First-principles data

rhombohedral Rb$_3$MoO$_3$F$_3$ [No. 146]
functional: HSE06+BSE
binding energy E$_b$ of the lowest-energy direct exciton: 3.690 eV
lowest bright exciton energy: 3.576 eV

monoclinic Na$_3$GaP$_2$O$_8$ [No. 12], same cell size and shape as Na$_3$InP$_2$O$_8$
functional: HSE06+BSE
binding energy E$_b$ of the lowest-energy direct exciton: 1.010 eV
n$_{BSE}$(589 nm): 1.706

BeO [P42/mnm], +4.5% biaxial strain in the (110) plane
functional: HSE06+BSE
binding energy E$_b$ of the lowest-energy direct exciton: 0.621 eV
lowest bright exciton energy: 7.630 eV
n$_{BSE}$(589 nm): 1.757
measured: unstrained BeO (phase not stated): refractive index = 1.73 (single crystal, median index); unstrained BeO (wurtzite, P63mc): exciton binding energy = 175 meV, or 0.175 eV

trigonal CdBe$_7$S$_5$Se$_3$ [No. 156]
functional: HSE06+BSE
binding energy E$_b$ of the lowest-energy direct exciton: 0.430 eV
lowest bright exciton energy: 2.455 eV

rhombohedral ordered Mg$_{0.6}$Zn$_{0.4}$O [No. 166]
functional: G0W0+BSE
binding energy E$_b$ of the lowest-energy direct exciton: 0.427 eV
n$_{BSE}$(589 nm): 1.901

tetragonal SrMoO$_4$
functional: HSE06+BSE
binding energy E$_b$ of the lowest-energy direct exciton: 1.750 eV
lowest bright exciton energy: 3.852 eV
n$_{BSE}$(589 nm): 2.022
measured: refractive index = 1.91 (at 589 nm)

LiNa2CuO2 [I4/mmm]
functional: HSE06+BSE
binding energy E$_b$ of the lowest-energy direct exciton: 1.425 eV
lowest bright exciton energy: 2.922 eV

monoclinic LaSeO$_3$H [No. 11]
functional: HSE06+BSE
remark: doubtful
binding energy E$_b$ of the lowest-energy direct exciton: 0.974 eV
n$_{BSE}$(589 nm): 1.953

tetragonal AgAlCl$_4$ [No. 82]
functional: HSE06+BSE
binding energy E$_b$ of the lowest-energy direct exciton: 1.838 eV
lowest bright exciton energy: 3.657 eV
n$_{BSE}$(589 nm): 1.733

rhombohedral NaLi$_2$BiI$_6$ [No. 146], +3% biaxial strain parallel to (0001)
functional: HSE06+BSE
binding energy E$_b$ of the lowest-energy direct exciton: 0.690 eV
lowest bright exciton energy: 2.748 eV
n$_{BSE}$(589 nm): 2.576

cristobalite-like BPO$_4$
functional: HSE06+BSE
binding energy E$_b$ of the lowest-energy direct exciton: 1.356 eV
n$_{BSE}$(589 nm): 1.651
measured: refractive index = 1.597 (high-cristobalite type, at 589 nm, mean index)

rhombohedral KNbO$_3$
functional: HSE06+BSE
binding energy E$_b$ of the lowest-energy direct exciton: 0.719 eV
lowest bright exciton energy: 4.157 eV
n$_{BSE}$(589 nm): 2.290
measured: KNbO3 (Amm2): refractive index = 2.23

CsNa2H3 [Immm]
functional: HSE06+BSE
binding energy E$_b$ of the lowest-energy direct exciton: 0.662 eV
lowest bright exciton energy: 3.679 eV
n$_{BSE}$(589 nm): 2.069

beta-KrF$_2$, external pressure of 2 GPa
functional: HSE06+BSE
binding energy E$_b$ of the lowest-energy direct exciton: 3.904 eV

monoclinic SrHfV$_2$O$_8$ [No. 12], uniaxial [001] strain of +1.5%
functional: HSE06+BSE
binding energy E$_b$ of the lowest-energy direct exciton: 1.363 eV
lowest bright exciton energy: 3.449 eV
n$_{BSE}$(589 nm): 2.031

rhombohedral LiYS$_2$ [No. 166]
functional: HSE06+BSE
binding energy E$_b$ of the lowest-energy direct exciton: 0.423 eV
lowest bright exciton energy: 3.506 eV
n$_{BSE}$(589 nm): 2.597